ωB97M-V//r2SCAN+rVV10 with a CCSD(T) cluster correction gives the ligand transfer F* + SiHCl(CH3)2 → Cl* + SiHF(CH3)2, which hands Cl to a top Si atom (originally bonded to 3 O and 1 F) on amorphous SiO2 with 4.1 F per nm² (1.45 nm² cell) (remark: r2SCAN+rVV10 missed its lab check on barriers; one patch of a glass that a learned potential made) an E(TS) − E(adsorbed state) of 2.02 eV, a TS energy relative to separated reactants of 1.52 eV, a transition-state energy relative to the adsorbed products of 1.68 eV and an effective activation energy E_a,eff (largest uphill climb from any state to a later one, desorption included) of 2.02 eV.

RPBE//r2SCAN+rVV10 predicts that the reaction Cl* + H* → HCl(g) (recombinative desorption) at the two atoms of one dimer (Si-Cl and Si-H) on Cl/Si(001)-(2×1), Cl-covered everywhere but the reaction site (2.36 nm² cell) (remark: r2SCAN+rVV10 missed its lab check on barriers; the saddle may be that of another motion) has an activation energy E_a of 2.36 eV, an energy barrier of the reverse surface reaction, from adsorbed products of 0.10 eV and a maximum uphill energy along the full pathway through desorption, from any state to any later one of 2.37 eV.